Calculated properties

HSE06 predicts that ScSbO4 in I41md has a formation energy from the elements of -2.39 eV atom⁻¹.
r2SCAN predicts that ordered Mg0.5Cd0.5SiSe3 in C2, monoclinic has a formation energy from the elements of -0.74 eV atom⁻¹.
BEEF-vdW gives Na2Ca2I3Br3 in R3 a formation energy from the elements of -1.71 eV atom⁻¹.
r²SCAN+rVV10 predicts that TaAl2CaN4 in P-3m1, trigonal has a formation energy from the elements of -1.40 eV atom⁻¹.
r2SCAN gives YNiGa2 in Cmcm a formation energy from the elements of -0.69 eV atom⁻¹.
r2SCAN gives Pb2InSc in P4/mmm, tetragonal a formation energy from the elements of -0.23 eV atom⁻¹.
r2SCAN gives BeLi5GeSi in P-6m2, hexagonal a formation energy from the elements of -0.22 eV atom⁻¹.
r²SCAN+rVV10 gives CsPdTlP2 in Cmcm a formation energy from the elements of -0.41 eV atom⁻¹.